When ordered Hf0.2Zr0.8Se2 (space group C2/m) is calculated with PET-OMat-S+D3(BJ) (machine-learned potential), the formation energy is -1.35 eV per atom.
When a two-dimensional (2D) nanosheet of LaH2I (space group P-3m1) (2 ML) is calculated with rev-vdW-DF2, the electron affinity is 3.98 eV.
We ran HSE06 on Sc3HfCu2 (space group P4mm) and found that its density of states within about 0.2 eV of the Fermi level is 0.743 states/eV per atom, its spin polarisation near the Fermi level is 13.90 % and its largest spin moment on one atom is 0.224 μB.
We ran PBEsol on a neutral H interstitial defect (H_i) in ScInTe2 (space group R3m) (pure-element reservoirs, 28-atom supercell) and found that its formation energy is 0.37 eV.
We ran HSE06 on Hf replacing Ti (Hf_Ti) in TiNi2Te3 (space group P2_1/m) (1 in every 4 substituted) and found that its density of states within about 0.4 eV of the Fermi level is 0.519 states/eV per atom.
We ran PBEsol on Ti4Nb2Ni9 (space group Cm) and found that its volume is 12.6 Å³ per atom.
We ran HSE06+D3(BJ) on a two-dimensional (2D) nanosheet of ZrVSnSe6 (space group Cm) (1-layer) and found that its calculated band gap is 0.00 eV.
When a (100) slab of CaScTiPt2 (space group I-4m2) (thickness t = 13.1 Å) is calculated with HISS, the density of states within about 0.2 eV of the Fermi level is 0.555 states/eV per atom.
When CaSn2Bi2 (space group Cmcm) is calculated with LDA, the density of states within about 0.4 eV of the Fermi level is 0.437 states/eV per atom.
When BaMgSiS4 (space group P2_1/m) is calculated with HSE06, the calculated widest gap near the Fermi level is 3.550 eV and the calculated gap between filled and empty levels is 3.550 eV.
We ran PET-OMat-S (machine-learned potential) on a (001) slab of Nb2Co7 (space group C2/m) (thickness t = 17.5 Å) (remark: doubtful) and found that its surface energy is 2.45 J/m².
We ran HSE06 on Ag3Te (space group I4/mmm) and found that its calculated band gap is 0.00 eV.
We ran PBEsol on a neutral vanadium-on-Ti antisite defect in Hf3TiVN5 (space group R3m) (pure-element reservoirs, 40-atom supercell) (remark: doubtful: the cells may differ in a second way, such as a distortion that only some of them made, so their differences needn't come from the stated change) and found that its formation energy is 1.41 eV.
When a (110) slab of PuRu (space group Pm-3m) (thickness t = 7.0 Å) is calculated with PBEsol+SOC (remark: doubtful), the surface energy is 1.41 J/m².
We ran rSCAN on Sn2SiGeO8 (space group C2) and found that its calculated band gap is 3.26 eV.
We ran r2SCAN+SOC on a (100) slab of ZrCuGa (space group Pnma) (thickness t = 12.9 Å) and found that its calculated band gap is 0.00 eV.
When CaPt3P (space group I4mm) is calculated with PET-OMat-S (machine-learned potential), the formation energy is -0.88 eV per atom.
We ran r2SCAN on Br replacing Te (Br_Te) in Pd2Te3 (space group R-3c) (1 in every 18 substituted) (remark: doubtful: it relaxed to a cell whose proportions differ from the given one's by over 8%) and found that its density of states within about 0.4 eV of the Fermi level is 0.516 states/eV per atom.
When the (11-20) surface of PtNiAgAl3 (space group P3m1) (8.6 Å film) is calculated with LDA, the work function is 4.60 eV.
When Pb replacing Ge (Pb_Ge) in yavapaiite-type SrGeP2O8 (space group C2/m) (1 in every 4 substituted) is calculated with r2SCAN, the lattice constant a is 7.951 Å, the lattice constant b is 5.151 Å, the lattice constant c is 7.438 Å, the mean distance from the doped site to its 6 nearest neighbours is 2.125 Å and the change in volume per atom is 3.704 %.
When Pb replacing Ga (Pb_Ga) in NaIn2GaF6 (space group Fm-3m) (1 in every 4 substituted) is calculated with LDA, the net spin moment of the cell is 1 μB and the largest spin moment on one atom is 0.241 μB.
When Ti3IrO (space group I4/mcm) is calculated with PBEsol+DMFT, the largest lasting moment of a d shell in the paramagnet is 0.199 μB and the largest instantaneous moment of a d shell is 1.582 μB.
When Cr replacing Ti (Cr_Ti) in TiPdGe (space group P31m) (1 in every 9 substituted) is calculated with r2SCAN+rVV10, the density of states within about 0.4 eV of the Fermi level is 0.599 states/eV per atom, the spin polarisation near the Fermi level is 5.59 %, the net spin moment of the cell is 1.948 μB and the largest spin moment on one atom is 3.564 μB.
We ran PBEsol on Al3AsSb2 (space group P63mc) (remark: doubtful: the gap is so narrow that the bands may be inverted) and found that its hole mass (harmonic mean over directions) is 0.210 m_e.